DFT results

| compound | space group | method | p-type doping limit above the valence-band top [eV] | n-type doping limit below the conduction-band bottom [eV] | lower doping limit [eV] |
|---|---|---|---|---|---|
| MgZnGa2Al2Te2Se6 | P1 | the study of doping limits (r2SCAN+rVV10, against HSE06's band edges) | 0.98 | 0.93 | 0.93 |